DFT results

A surface Ti atom (bonded to 5 N, and to F of the adsorbate; 0.1 Å below the adsorbate-free surface's top heavy atom) beside reacted hexafluorobutadiene (split into C4F5 (on Ti) and F (on Ti)) on bare TiN(100) (coverage 0.86 per nm²) was studied in r2SCAN ΔSCF on r2SCAN+rVV10 geometries (remark: its lab check passed, but had no case like this; other products may be lower), where its ΔE_B(Ti 2p3/2) relative to the substrate line equals 0.21 eV, its Ti 2p3/2 BE shift from the substrate line (initial-state part only) equals 0.32 eV and its final-state (screening) contribution to the Ti 2p3/2 binding energy shift from the substrate line equals -0.11 eV.
A surface Ti atom (bonded to 6 Si, and to O of the adsorbate; 0.2 Å below the adsorbate-free surface's top heavy atom) beside reacted O2 (split into 2 × O (on Si and Ti)) on TiSi2(001) (Strukturbericht C54, clean surface) (coverage 0.64 per nm²) was studied in RPBE ΔSCF on r2SCAN+rVV10 geometries (remark: its lab check passed, but had no case like this; the thin slab distorts; the surface is metastable, as it has a lower form; other products may be lower), where its ΔE_B(Ti 2p3/2) relative to the substrate line equals 0.20 eV.
A Ti atom (in Cl2HOTi; bonded to O and 2 Cl, and to 2 O of the surface) of the adsorbed product of the step O-TiCl3* + H2O → O-TiCl2(OH)* + HCl (earlier: TiCl4 binds at O-H and loses Cl as HCl) on hydroxylated anatase TiO2(001) slab with 4.7 terminally bound OH per nm² of surface (coverage 0.78 per nm²) was studied in r2SCAN ΔSCF on r2SCAN+rVV10 geometries (remark: not checked against measurements; the real surface's full reconstruction is left out; the product may have lower forms; less sure, as electrons probably drifted into a level that the hole pulls down; less sure for a transition metal in a compound), where its Ti 2p3/2 XPS peak shift in binding energy, referenced to Ti with 4 bonded Cl neighbours in TiCl4 vapour equals -1.46 eV and its final-state relaxation contribution to the Ti 2p3/2 chemical shift from titanium bonded to 4 chlorine atoms in the free TiCl4 molecule equals -1.13 eV.
Within PBEsol ΔSCF on r2SCAN+rVV10 geometries, a Ti atom (in I3Ti; bonded to 3 I, and to 2 Ru and 2 Al of the surface) of reacted TiI4 (split into I3Ti (on Al and Ru) and I (on Al and Ru)) on clean RuAl(110) (coverage 1.00 per nm²) (remark: not checked against measurements; other products may be lower; less sure for a transition metal in a compound) is found to have a core-level Ti 2p3/2 binding-energy shift (relative to Ti bonded to 4 I in gaseous titanium tetraiodide, after adding the adsorbate-free surface's work function) of -3.53 eV.